Computed values

Calculations on triclinic titanium(IV) fluoride (TiF4) (#1) with r²SCAN+U+rVV10 yield a calculated min. direct gap of 4.30 eV.
With hybrid DFT (HSE06), we obtain for monoclinic lithium rhenate(VII) (LiReO4) (#12) a calculated min. direct gap of 5.49 eV.
With r²SCANh, we obtain for cubic Ca6O8Sn (#225) a calculated min. direct gap of 4.76 eV, a calculated SOC-corrected band gap of 4.75 eV, a volumetric mass density of 3.77 g/cm³ and a signed distance to the hull of all other phases (positive above) of 13 meV/atom.
With r²SCANh, we obtain for rhombohedral AsDyOZn (#166) (remark: 4f levels left out) a calculated min. direct gap of 1.55 eV and a calculated SOC-corrected band gap of 1.35 eV.
Calculations on trigonal As2O6Pb (#162) with HSEsol yield a calculated min. direct gap of 4.39 eV, a calculated SOC-corrected band gap of 3.82 eV, a volumetric mass density of 6.75 g/cm³ and a signed distance to the hull of all other phases (positive above) of -84 meV/atom. Measurements on it find a density of 6.42 g/cm³ (288 K, specific gravity 15/15 C, crystalline salt).
With hybrid DFT (HSE06), we obtain for KScGeO4 (Pnma) a calculated min. direct gap of 5.47 eV.
With hybrid DFT (HSE06), we obtain for rhombohedral barium carbodiimide (BaCN2) (#161) a calculated min. direct gap of 3.98 eV and a calculated SOC-corrected band gap of 3.83 eV.
Calculations on tetragonal AlCuS4Zn2 (#121) with hybrid DFT (HSE06) yield a calculated min. direct gap of 3.02 eV, a volumetric mass density of 3.76 g/cm³ and a signed distance to the hull of all other phases (positive above) of 1 meV/atom.
Calculations on WZ aluminium arsenide with hybrid DFT (HSE06) yield a calculated min. direct gap of 2.55 eV. In the lab, AlAs (cubic, F-43m) shows a smallest direct gap of 2.95 eV.
With hybrid DFT (HSE06), we obtain for BaLu2Te4 (R-3m) a calculated min. direct gap of 2.09 eV.
With hybrid DFT (HSE06), we obtain for CsLaZnTe3 (Cmcm) a calculated min. direct gap of 2.32 eV. As measured, it has a band gap of 2.12 eV (orthorhombic, approximate).
Calculations on monoclinic Ag2HgSSe3Sn (#8) with hybrid DFT (HSE06) yield a calculated min. direct gap of 0.60 eV.